Simulation summary

r²SCAN run on orthorhombic C1 Hf1 N4 Zr4(010) surface (Imm2, no. 44), 6.8 Å film finished: electron work function = 2.32 eV
r²SCAN run on tetragonal Ag2 La1 Pd5(100) surface (I4/mmm, no. 139), 4.2 Å film finished: electron work function = 3.95 eV
AM05 run on hexagonal Ni3 Ta2 Zn1(10-10) surface (P6₃/mmc, no. 194), 8.4 Å film finished: electron work function = 4.01 eV
HSE06 run on tetragonal Al3 Mn2 Ni1(101) surface (P4/mmm, no. 123), 8.0 Å film finished: electron work function = 4.00 eV
HSEsol run on rhombohedral Ag1 Au4 Ga2 La1(11-20) surface (R-3m, no. 166), 11.1 Å film finished: electron work function = 4.09 eV
PBEsol run on tetragonal La4 Mg3 Y1(110) surface (P4/mmm, no. 123), 10.9 Å film finished: electron work function = 3.09 eV
r²SCAN run on TiV3 (Cmcm), (001) surface, 8.4 Å film finished: electron work function = 4.55 eV
r²SCAN run on hexagonal Bi2 Pd1 Sn3 Sr3(10-10) surface (P-62m, no. 189), 14.1 Å film (remark: doubtful) finished: electron work function = 2.96 eV
r²SCAN run on monoclinic O4 Sc4 Se4 Ti1(100) surface (C2/m, no. 12), 13.1 Å film finished: electron work function = 4.00 eV
r²SCAN run on Hf3C2O (C2/m), (100) surface, 14.6 Å film finished: electron work function = 2.87 eV
r²SCAN run on rhombohedral As1 La4 Te3(10-10) surface (R-3m, no. 166), 6.4 Å film finished: electron work function = 2.96 eV
HISS run on In1 Pd7, slab model of the (100) surface, about 8 Å thick, with Al for the outermost In finished: electron work function = 5.08 eV
HSE06 run on orthorhombic Ag1 Pt5(100) surface (Cmmm, no. 65), 7.9 Å film finished: electron work function = 5.37 eV
r²SCAN run on C5 Nb1 Ta4, slab model of the (001) surface, about 9 Å thick, with V for the outermost Ta finished: electron work function = 4.05 eV
PBEsol run on C3 Hf3 N2 Nb2, slab model of the (110) surface, about 9 Å thick (on the ordered crystal's own axes), with Si for the outermost C finished: electron work function = 4.53 eV
optB88-vdW run on cubic Ca2 Pd1 Pt1(110) surface (Fm-3m, no. 225), 9.7 Å film finished: electron work function = 3.26 eV
r²SCAN run on tetragonal Ca1 Cs4 F5(001) surface (I4/m, no. 87), 4.5 Å film finished: electron work function = 1.74 eV
HSE06 run on tetragonal Au2 Sc1 Y2(101) surface (P4/mbm, no. 127), 11.8 Å film finished: electron work function = 3.21 eV
HISS run on Y5PdCu4 (P4/mmm), (110) surface, 9.7 Å film finished: electron work function = 3.24 eV
r²SCAN run on Al1 Cu1 Ni1 Ti1, slab model of the (110) surface, about 8 Å thick, with Co for the outermost Al (remark: doubtful) finished: electron work function = 4.40 eV
r²SCAN run on Au4Cu5Zn, (100) film, about 13 Å thick (on the ordered crystal's own axes), with Hg for the outermost Au finished: electron work function = 4.32 eV
r²SCAN run on rhombohedral N2 Sc1 Y1(10-10) surface (R-3m, no. 166), 6.7 Å film (remark: doubtful) finished: electron work function = 3.24 eV
N12 run on S3 Se5 Sn2 V2, neutral selenium monovacancy (site 1 of 5) in a sheet, 36-atom cell (remark: doubtful) finished: electron work function = 5.26 eV
HSE06 run on TiGe, (001) film, about 9 Å thick, with Zr for the outermost Ti finished: electron work function = 3.49 eV
LDA run on WPt3Cu2 (P4/mmm), (110) surface, 3.9 Å film finished: electron work function = 5.21 eV
WC run on trigonal Ni1 Pd2 Sb6(10-10) surface (P-31m, no. 162), 22.9 Å film finished: electron work function = 4.52 eV
r2SCAN+SOC run on monoclinic Bi1 Ca2 Pd2(100) surface (C2/c, no. 15), 19.4 Å film finished: electron work function = 2.85 eV
r²SCAN run on Ti3Ta (Imm2), (100) surface, 4.2 Å film finished: electron work function = 3.50 eV
r²SCAN run on Al4 Ba1 Pt4, slab model of the (101) surface, about 8 Å thick (on the ordered crystal's own axes), with Ga for the outermost Al finished: electron work function = 4.29 eV
r²SCAN run on Zr3O, (11-20) film, about 11 Å thick, with Hf for the outermost Zr finished: electron work function = 3.47 eV
PBEsol run on tetragonal Mg2 Pt3 Ta1(110) surface (P4/mmm, no. 123), 8.1 Å film finished: electron work function = 4.49 eV
AM05 run on rhombohedral Au3 Sr1(11-20) surface (R-3m, no. 166), 4.7 Å film finished: electron work function = 4.37 eV